[DFT (PBEsol)] Cu2ZnSiS2Se2 (space group C2), Ni substituting for Cu, 1 in 8: a = 11.90 Å, b = 5.320 Å, cell length c = 5.337 Å, mean dopant-site bond length (CN = 4) = 2.262 Å, ΔV_atom/V_atom = -0.511 %
[r2SCAN meta-GGA] intermetallic Mg2PtPd (space group Cmmm, orthorhombic), Au_{Pt}, 1/8 substitution: a = 6.053 Å, b = 6.886 Å, cell length c = 3.003 Å, mean dopant-site bond length (CN = 12) = 2.857 Å, ΔV_atom/V_atom = 0.784 %
[r2SCAN meta-GGA] SrTaF7 (strontium tantalum fluoride) (space group P2_1/m, monoclinic), Cl_{F} (site 3 of 5), 1/28 substitution: a = 4.931 Å, b = 7.265 Å, cell length c = 6.795 Å, mean shortest interatomic distance from the doping site = 2.389 Å, ΔV_atom/V_atom = 3.171 %
[r2SCAN meta-GGA] intermetallic Pt3NiAl2 (space group C2/m, monoclinic), Ag_{Pt} (next to 6 Al, 2 Ni and 4 Pt), 1/18 substitution: a = 3.905 Å, b = 11.83 Å, cell length c = 3.587 Å, mean dopant-site bond length (CN = 12) = 2.739 Å, ΔV_atom/V_atom = 0.531 %